CaScSe2 (R-3m) / rVV10 / volume: 23.4 Å³ per atom
Sr2Hf3S8 (C2/m) / PBEsol / volume: 24.8 Å³ per atom